Task: estimate the PBEsol result for SrCaCo2O5 (Pmmm) (-0.8% biaxial strain in the (001) plane).
Answer: unit-cell parameter a 3.553 Å, b 5.324 Å, c-axis length 5.422 Å, density 5.271 g cm⁻³, average distance from each atom to its closest neighbor 1.976 Å and shortest center-to-vertex distance in the O coordination polyhedron 1.777 Å

Task: estimate the PBE result for CdHgCa2S4 (P3m1).
Answer: m$_e$* 0.15 m₀

Task: estimate the PBEsol result for CuK$_5$Sb$_2$ (R-3m, no. 166) (+2.4% biaxial strain in (0001), no Poisson relaxation) (remark: doubtful).
Answer: harmonic mean of the directional hole effective masses 1.006 m₀

Task: estimate the PET-OMat-S (machine-learned potential) result for PbSiS3 (R3c) (uniaxially strained by -2% along [0001]).
Answer: ΔE vs. the undeformed cell 0.731 meV per atom and longitudinal stress in uniaxial tension (+) or compression (−) -0.353 GPa